Calculated properties

## bare rutile TiO2(110), surface O atom (bonded to 3 Ti; 2.5 Å below the surface's top heavy atom; one of 6 alike)
r2SCAN ΔSCF on r2SCAN+rVV10 geometries results
O 1s core ionization energy (vacuum-level reference, calibrated using one measured peak): 535.43 eV
ΔBE(O 1s) vs. the substrate peak: -0.63 eV
ΔBE_initial(O 1s) vs. substrate peak: -0.60 eV
O 1s XPS shift due to final-state effects, measured from the substrate's own peak: -0.03 eV